DFT results

Task: estimate the r2SCAN meta-GGA result for molybdenum impurity at the CSL Σ9 (114)[1-10] symmetric tilt boundary in fcc iridium (Ir substitutional site, 3.1 Å off the boundary plane, 1 solute/1.25 nm²) (remark: this method missed its lab check).
Answer: E<sub>seg</sub> vs. substitutional solute in bulk Ir (E<sub>seg</sub> < 0: segregation favored) -0.06 eV